At the r²SCAN+rVV10//rev-vdW-DF2 level, SiHI2 adsorbed on Ni/Si-terminated NiSi(111) precovered with 0.6 iPr-dad per nm² (1.54 nm² cell, iPr-dad: 1,4-diisopropyl-1,4-diazabutadiene) (remark: the same calculation in rev-vdW-DF2 missed its lab check on clean surfaces; an adsorbed state may be short-lived; the clean surface's cell may differ in width) shows a ΔE_ads relative to the clean surface (positive = weaker adsorption) of -0.01 eV. At the optB88-vdW//rev-vdW-DF2 level, HI adsorbed on the (0001) surface of ruthenium precovered with 1.3 cod per nm² (1.59 nm² cell, cod: 1,5-cyclooctadiene) (remark: the same calculation in rev-vdW-DF2 missed its lab check on clean surfaces; an adsorbed state may be short-lived; the clean surface's cell may differ in width) shows a ΔE_ads relative to the clean surface (positive = weaker adsorption) of 0.05 eV.